Simulation summary

cubic yttrium oxide [Ia-3], Al_Y, 6-fold O-coordinated Y site, mean distance 2.28 Å, total magnetic moment 2 μB for q = +2 and 1 μB for q = +1 / DD-r2SCAN (remark: such values missed their lab check) / photoluminescence linewidth at 0 K for recombination of a conduction-band electron with the defect in charge state +2 0.57 eV
B3 aluminum arsenide, Ge_Al, net spin moment: 0 μB for charge +1, 1 μB for charge 0 / DD-r2SCAN (remark: such values missed their lab check) / 0 K emission peak width (FWHM) for capture of a VBM hole by the 0 charge state 0.19 eV
monoclinic hafnium oxide, C_O-Si_Hf, 4-fold Hf-coordinated O site, mean distance 2.20 Å, total magnetic moment 1 μB for q = +1 and 0 μB for q = 0 / DD-r2SCAN (remark: it has rearranged away from the named sites; one charge is never the lowest (negative U); such values missed their lab check) / photoluminescence linewidth at 0 K for recombination of a conduction-band electron with the defect in charge state +1 0.53 eV
4H-SiC [P63mc], C on Si's site next to a vacancy of Si, on the hexagonal site of Si and the quasi-cubic site of Si, net spin 3 μB at charge -1 and 2 μB at charge -2 / r2SCAN (remark: the spin is unsure; such values missed their lab check) / 0 K emission peak width (FWHM) for capture of a VBM hole by the -2 charge state 0.35 eV
diamond cubic Si [Fd-3m], Ir on Si's site, net spin 0 μB at charge +1 and 1 μB at charge 0 / HSE06 (remark: such values missed their lab check) / photoluminescence linewidth at 0 K for recombination of a conduction-band electron with the defect in charge state +1 0.11 eV / 0 K emission peak width (FWHM) for capture of a VBM hole by the 0 charge state 0.11 eV
wurtzite AlN [P63mc], interstitial O, net spin 1 μB at charge -1 and 0 μB at charge -2, in a metastable form at charge -1 / DD-r2SCAN (remark: one charge is never the lowest (negative U); such values missed their lab check) / photoluminescence linewidth at 0 K for recombination of a conduction-band electron with the defect in charge state -1 0.76 eV / 0 K emission peak width (FWHM) for capture of a VBM hole by the -2 charge state 0.44 eV
α-beryllium oxide, V_O, net spin moment: 1 μB for charge -1, 0 μB for charge -2 / HISS (remark: one charge is never the lowest (negative U); such values missed their lab check) / 0 K emission peak width (FWHM) for capture of a VBM hole by the -2 charge state 0.73 eV
zinc-blende gallium arsenide [F-43m], Au_i, spin-polarized, total moment 1 μB at charge state 0 and 0 μB at charge state -1, not the lowest-energy structure but a metastable one at charge state -1 / HSE06 (remark: one charge is never the lowest (negative U); such values missed their lab check) / 0 K emission peak width (FWHM) for capture of a VBM hole by the -1 charge state 0.10 eV
A-type lanthanum oxide, Ti_La, spin-polarized, total moment 1 μB at charge state 0 and 0 μB at charge state -1, not the lowest-energy structure but a metastable one at charge state 0 / HSE06 (remark: the spin is unsure; a lower electronic state was found; one vibration describes it poorly; the host also self-traps holes; such values missed their lab check) / 0 K emission peak width (FWHM) for capture of a VBM hole by the -1 charge state 0.37 eV
c-indium oxide, Zn_In-V_In, In sites: CN = 6 to O, d_avg = 2.18 Å, and CN = 6 to O, d_avg = 2.19 Å, M = 3 μB (q = +1), 2 μB (q = 0) / DD-r2SCAN (remark: the same atoms are lower as another defect; the spin is unsure; such values missed their lab check) / photoluminescence linewidth at 0 K for recombination of a conduction-band electron with the defect in charge state +1 0.48 eV
anatase (titanium dioxide), Co_Ti, net spin moment: 2 μB for charge +1, 1 μB for charge 0 / DD-r2SCAN (remark: the same atoms are lower as another defect; a lower electronic state was found; such values missed their lab check) / photoluminescence linewidth at 0 K for recombination of a conduction-band electron with the defect in charge state +1 0.52 eV
β-Si3N4 [P63/m], Ge on Si's site next to P on Si's site, net spin 1 μB at charge 0 and 0 μB at charge -1, in a metastable form at charge -1 / r2SCAN (remark: one charge is never the lowest (negative U); such values missed their lab check) / 0 K emission peak width (FWHM) for capture of a VBM hole by the -1 charge state 0.64 eV
wurtzite zinc oxide [P63mc], As_O, spin-polarized, total moment 1 μB at charge state +2 and 2 μB at charge state +1, not the lowest-energy structure but a metastable one at charge state +2 / HISS (remark: one charge is never the lowest (negative U); a lower electronic state was found; such values missed their lab check) / photoluminescence linewidth at 0 K for recombination of a conduction-band electron with the defect in charge state +2 0.39 eV
IGZO [P2/m], Mg_Zn-Zn_Ga, ordered cations, spin moment of 1 μB in the 0 charge state and 0 μB in the -1 charge state / DD-r2SCAN (remark: such values missed their lab check) / photoluminescence linewidth at 0 K for recombination of a conduction-band electron with the defect in charge state 0 0.52 eV
antiferrodistortive strontium titanate, Hg_Ti, spin-polarized, total moment 0 μB at charge state 0 and 1 μB at charge state -1, not the lowest-energy structure but a metastable one at charge state 0 / DD-r2SCAN (remark: one charge is never the lowest (negative U); depends on the cell's size; may include a distortion of the host itself; such values missed their lab check) / photoluminescence linewidth at 0 K for recombination of a conduction-band electron with the defect in charge state 0 0.60 eV
α-quartz silica [P3221], C_O-V_O, net spin moment: 2 μB for charge 0, 1 μB for charge -1 / DD-r2SCAN (remark: the spin is unsure; such values missed their lab check) / photoluminescence linewidth at 0 K for recombination of a conduction-band electron with the defect in charge state 0 0.71 eV / 0 K emission peak width (FWHM) for capture of a VBM hole by the -1 charge state 0.72 eV